Calculations on the reaction Zr* + F* + HCOOH(g) → Zr(HCOO)* + HF(g) at a top Zr atom (originally bonded to already come out onto the surface, 6.4 Å from its site, and has 6 F) on fluorinated monoclinic ZrO2(-111), with 18.0 F per nm² (in a rebuilt form of the surface, 1.33 nm² cell) with RPBE//r²SCAN+rVV10 (remark: not checked against measurements; includes a rearrangement of the surface; the surface has many rebuilt forms, and lower ones may exist; the surface is metastable, as it has a lower form) yield an energy of reaction for ligand uptake of 1.33 eV.